DFT results

Task: estimate the DFT (PBE) result for GeSi3 (P2/m).
Answer: formation energy from the elements 0.0 eV/atom

When Al2Cu (I4/mcm) is measured, the formation enthalpy is -9.75 kcal/mol (298 K).
Q: What does SevenNet-l3i5 (machine-learned potential) give for fluorite-type Al2Cu?
A: The formation energy from the elements is -0.2 eV/atom.

Task: estimate the DFT (PBEsol) result for FePtNi2 (Imma).
Answer: formation energy from the elements -0.1 eV/atom

Measurements on In2O3 (Ia-3) find a formation enthalpy of -221.3 kcal/mol, or -1.919 eV/atom (298 K).
Q: What does DFT (PBEsol) give for In2O3 (C2/c)?
A: The formation energy from the elements is -1.4 eV/atom.